{"compound": "Tm6SbO12", "space_group": "R-3", "method": "DFT (r2SCAN)", "Sb–O nearest-neighbor distance [Å]": 2.00, "Tm–O nearest-neighbor distance [Å]": 2.16}